| Formula | Symmetry | Functional | Result |
|---|---|---|---|
| discandium carbide (Sc2C) | P-31m | r2SCAN | Js 0.024 T; spin polarization ratio at the Fermi level 11 % |
| MnCr2AsO8 | Cmmm | r2SCAN+U | Js 0.21 T; spin polarization ratio at the Fermi level 100 % |
| MgV2O4 | P1 | r2SCAN+U | Js 0.21 T |
| Ba3Al2PuO8 | P-3m1 | r2SCAN+U | Js 0.21 T |
| Ba(O2)F | Cm | r2SCAN | Js 0.17 T |
| VCr5 | Cmmm | r2SCAN | Js 0.066 T; spin polarization ratio at the Fermi level -53 % |
| Sc2FePd | P4/mmm | r2SCAN | Js 0.20 T; spin polarization ratio at the Fermi level -44 % |
| Rb4LiPa3Te8 | R-3m | r2SCAN+rVV10 | Js 0.078 T; spin polarization ratio at the Fermi level 100 % |
| RbFeInF6 | C2 | r2SCAN+U | Js 0.29 T |
| Cr3FeAs4 | P2/m | r2SCAN | Js 0.57 T; spin polarization ratio at the Fermi level 28 % |
| KNaMoBr6 | P-31c | r2SCAN+U+rVV10 | Js 0.079 T |
| SrLa4Zn5 | P4/mmm | r2SCAN | Js 0.002 T; spin polarization ratio at the Fermi level -1 % |
| TlNiFe2Cl8 | Cm | r2SCAN+U+rVV10 | Js 0.27 T |
| CsKPuF6 | P-31c | r2SCAN+U | Js 0.21 T |
| Na2NiMn2O6 | C2/m | r2SCAN+U | Js 0.39 T |
| HgCr2Se3S | Imm2 | r2SCAN | Js 0.46 T |
| Fe2Pt8Cu | C2/m | r2SCAN | Js 0.66 T; spin polarization ratio at the Fermi level -25 % |
| MgCrNi6 | P4/mmm | r2SCAN | Js 0.066 T; spin polarization ratio at the Fermi level 90 % |
| C22H22CoN4O6 | P-1 | r2SCAN+rVV10 | Js 0.065 T |
| Sc6Sb2P | P-62m | r2SCAN | Js 0.12 T; spin polarization ratio at the Fermi level 1 % |
| Ti3Co4In | P4/mmm | r2SCAN | Js 0.32 T; spin polarization ratio at the Fermi level 96 % |
| AgMnI4 | I-4 | r2SCAN+U+rVV10 | Js 0.21 T; spin polarization ratio at the Fermi level 100 % |
| ScMn4Ga8 | I4/mmm | r2SCAN | Js 0.60 T; spin polarization ratio at the Fermi level -37 % |
| C22H16CuN10O6 | P-1 | r2SCAN+rVV10 | Js 0.022 T |
| Rb2UPuO6 | Fm-3m | r2SCAN | Js 0.29 T |
| Pd3Au | I4/mmm | r2SCAN | Js 0.15 T; spin polarization ratio at the Fermi level -64 % |
| CaMn8S16 | P-3m1 | r2SCAN+rVV10 | Js 0.63 T; spin polarization ratio at the Fermi level 100 % |
| MoFe4Ni | F-43m | r2SCAN | Js 1.26 T; spin polarization ratio at the Fermi level -34 % |
| MnFeCo2 | P4/mmm | r2SCAN | Js 2.30 T; spin polarization ratio at the Fermi level 46 % |
| LiNiF4 | P2_1/c | r2SCAN+U | Js 0.19 T |
| Fe4NiPd2Pt2 | C2/m | r2SCAN | Js 1.41 T; spin polarization ratio at the Fermi level -57 % |
| LiPuO3 | Pnma | r2SCAN | Js 0.56 T |